compound; symmetry; case; functional; strain energy [meV atom⁻¹]; applied uniaxial stress (σ > 0 for tension) [GPa]
CdAs2; I4122; -2.25% uniaxial strain along [110]; PET-OMat-S (machine-learned potential); 1.900; -1.026